interstitial hydrogen in amorphous SnO₂, S3 (156-atom structural model) by r2SCAN (remark: a learned potential made the glass; the activation energy is too high, to judge by measurements on In-Ga-Zn oxides) => long-range migration barrier from the deepest site (charge +1) 1.21 eV
missing oxygen atom in amorphous In-Ga-Zn oxide with In, Ga and Zn in the atomic ratio 3:2:1, S6 (174-atom structural model) by HISS (remark: a learned potential made the glass; not checked against measurements; corrected for the glass's own relaxation) => long-range migration barrier from the deepest site (charge +2) 2.03 eV
interstitial H in amorphous In-W oxide (In:W = 5:1), 165-atom sample no. 4 by HSE06 (remark: a learned potential made the glass; the activation energy is too high, to judge by measurements on In-Ga-Zn oxides) => long-range migration barrier from the deepest site (charge +1) 1.35 eV